DFT results

## ScAgCuCd intermetallic (F-43m, cubic)
SevenNet-l3i5 (machine-learned potential) results
shear modulus (Hill average): 16.89 GPa
Young's modulus (Hill average): 47.46 GPa
elastic constant C11: 93.13 GPa
elastic constant C12: 77.96 GPa
elastic constant C44: 28.64 GPa
Poisson's ratio (Hill average): 0.405

## TaNb3TiN5 (P3m1)
PET-OMat-S (machine-learned potential) results
shear modulus (Hill average): 203.2 GPa
Young's modulus (Hill average): 498.9 GPa
elastic constant C11: 567.4 GPa
elastic constant C12: 169.3 GPa
elastic constant C13: 139.0 GPa
elastic constant C33: 728.5 GPa

## Y3TiRu4 intermetallic (P4/mmm, tetragonal)
PET-OMat-S (machine-learned potential) results
shear modulus (Hill average): 44.95 GPa
Young's modulus (Hill average): 120.4 GPa
elastic constant C11: 223.4 GPa
elastic constant C12: 78.48 GPa
elastic constant C13: 77.76 GPa
elastic constant C33: 210.6 GPa

## Ti4N3 (R-3m)
PET-MAD-S 1.6 (machine-learned potential) results
remark: doubtful: the cell is unstable against strain in DFT
shear modulus (Hill average): 117.3 GPa
Young's modulus (Hill average): 296.5 GPa
elastic constant C11: 401.8 GPa
elastic constant C12: 105.2 GPa
elastic constant C13: 122.3 GPa
elastic constant C33: 376.8 GPa

## O8PVY2 (I-4m2, tetragonal)
PET-OMAD-S (machine-learned potential) results
shear modulus (Hill average): 54.85 GPa
Young's modulus (Hill average): 144.8 GPa
elastic constant C11: 239.8 GPa
elastic constant C12: 39.03 GPa
elastic constant C13: 87.11 GPa
elastic constant C33: 331.0 GPa

## potassium copper fluoride (KCuF2) (R-3m, rhombohedral)
SevenNet-l3i5 (machine-learned potential) results
shear modulus (Hill average): 3.78 GPa
Young's modulus (Hill average): 10.74 GPa
elastic constant C11: 22.15 GPa
elastic constant C12: 15.74 GPa
elastic constant C13: 23.06 GPa
elastic constant C33: 64.28 GPa

## AgC4InN4 (P-43m, cubic)
PBEsol results
shear modulus (Hill average): 2.28 GPa
Young's modulus (Hill average): 6.68 GPa
elastic constant C11: 34.32 GPa
elastic constant C12: 31.66 GPa
elastic constant C44: 3.27 GPa

## ordered Hf0.25Ti0.75C (Pm-3m, cubic)
PET-OMat-S (machine-learned potential) results
shear modulus (Hill average): 158.3 GPa
Young's modulus (Hill average): 390.4 GPa
elastic constant C11: 478.8 GPa
elastic constant C12: 126.5 GPa
elastic constant C44: 147.3 GPa
Poisson's ratio (Hill average): 0.233

## Ge2Si2TaW (Cmmm, orthorhombic)
PET-OMAD-S (machine-learned potential) results
shear modulus (Hill average): 131.0 GPa
Young's modulus (Hill average): 317.1 GPa
Poisson's ratio (Hill average): 0.210
longitudinal speed of sound in a polycrystal: 5.771 km/s
transverse speed of sound in a polycrystal: 3.497 km/s
elastic Debye temperature: 470.5 K

## Au2O3 (Fdd2)
PET-OMAD-S (machine-learned potential) results
shear modulus (Hill average): 41.03 GPa
Young's modulus (Hill average): 107.6 GPa
Poisson's ratio (Hill average): 0.311
longitudinal speed of sound in a polycrystal: 3.640 km/s
transverse speed of sound in a polycrystal: 1.907 km/s
elastic Debye temperature: 270.0 K

## hafnium silicide (HfSi7) (Fm-3m, cubic)
PET-OMat-S (machine-learned potential) results
shear modulus (Hill average): 18.96 GPa
Young's modulus (Hill average): 53.42 GPa
elastic constant C11: 110.3 GPa
elastic constant C12: 91.05 GPa
elastic constant C44: 29.75 GPa
Poisson's ratio (Hill average): 0.409

## sodium uranium oxide (Na3UO4) (I4/mmm, tetragonal)
MACE-MPA-0 (machine-learned potential) results
shear modulus (Hill average): 43.46 GPa
Young's modulus (Hill average): 107.3 GPa
elastic constant C11: 173.2 GPa
elastic constant C12: 62.54 GPa
elastic constant C13: 42.30 GPa
elastic constant C33: 60.78 GPa

## Ba2CdSbO6 (Fm-3m)
SevenNet-0 (machine-learned potential) results
shear modulus (Hill average): 46.89 GPa
Young's modulus (Hill average): 122.0 GPa
elastic constant C11: 165.0 GPa
elastic constant C12: 71.09 GPa
elastic constant C44: 46.84 GPa
Poisson's ratio (Hill average): 0.301

## zirconium vanadium carbide (Zr2VC3) (Immm, orthorhombic)
PET-MAD-S 1.6 (machine-learned potential) results
shear modulus (Hill average): 155.9 GPa
Young's modulus (Hill average): 381.9 GPa
Poisson's ratio (Hill average): 0.225
longitudinal speed of sound in a polycrystal: 8.311 km/s
transverse speed of sound in a polycrystal: 4.951 km/s
elastic Debye temperature: 718.2 K

## magnesium molybdenum nitride (MgMoN2) (P6_3/mmc, hexagonal), at p = 12 GPa
PET-OMAD-S (machine-learned potential) results
shear modulus (Hill average): 223.3 GPa
Young's modulus (Hill average): 538.9 GPa
elastic constant C11: 625.0 GPa
elastic constant C12: 186.5 GPa
elastic constant C13: 131.8 GPa
elastic constant C33: 608.8 GPa

## Cs2SnClBr5 (I4mm)
PBEsol results
shear modulus (Hill average): 6.12 GPa
Young's modulus (Hill average): 15.45 GPa
elastic constant C11: 20.23 GPa
elastic constant C12: 4.65 GPa
elastic constant C13: 7.84 GPa